| crystal | system | method | result |
|---|---|---|---|
| first transition state in the aqueous oxidation of the Si-Si bond of SiH2-Si on an edge of a ten-atom cage cut from silicon and capped with H, as on a (100) face (a cluster model of silicon) by H2O2 | 3 further explicit waters, etchant at 1 mol/L, multistep oxidation; at this point: Si-O forms and 2 H transfers | B3LYP-D4/C-PCM | Si–Si(leaving group) distance 2.358 angstrom; unsigned wavenumber of the imaginary mode 402 1/cm |
| second transition state in the aqueous oxidation of the Si-Si bond of SiH2(SiH3)-SiH3 (a cluster model of silicon) by H2O2 | 3 further explicit waters, etchant at 1 mol/L, multistep oxidation; at this point: Si-O forms, Si-Si breaks, O-O breaks and H transfer | B3LYP-D4/C-PCM | Si–Si(leaving group) distance 2.441 angstrom; unsigned wavenumber of the imaginary mode 536 1/cm; bond-forming Si–O distance 2.602 angstrom; forming bond–leaving group bond angle 42 ° |